Zr2AgAl (P4/mmm), +0.5% uniaxial strain along [110] by MS-B86bl -> volume 19 Å³ per atom
CuAu-ordered In0.5Ga0.5P by PBEsol -> volume 23 Å³ per atom
rhombohedral Ga5N3As2 (R3m) by r2SCAN -> volume 15 Å³ per atom
LaSc5N6 (P-3m1) by PBEsol -> volume 12 Å³ per atom
monoclinic Pb2Ti3O8 (C2/m), (010)-plane biaxial strain: +1% by PBEsol -> volume 14 Å³ per atom
InGa3As2SbP (Pm) by HSE06 -> volume 25 Å³ per atom
orthorhombic ZrTa2C2 (Immm) by PET-OMAD-S (machine-learned potential) -> volume 14 Å³ per atom
rhombohedral MgYInSiO6 (R3) by SevenNet-l3i5+D3(BJ) (machine-learned potential) -> volume 10 Å³ per atom